Q: What does DD-RSH-CAM give for orthorhombic Al₅PAs₃Sb (Imm2, no. 44) (Imm2 chemical order, 20% hetero-pairs)?
A: The calculated electronic band gap is 1.8 eV.

Task: estimate the HSE06 result for monoclinic Al₃Te₂Se₂ (C2/m, no. 12) (+0.75% (100) biaxial strain).
Answer: calculated electronic band gap 0.0 eV

Task: estimate the HSE06 result for CdGeI4 (C2/m) (at 6 GPa).
Answer: calculated electronic band gap 2.2 eV

Q: What does PBEsol give for orthorhombic Ni₅In₂ (Cccm, no. 66) (-1.5% (001) biaxial strain)?
A: The calculated electronic band gap is 0.0 eV.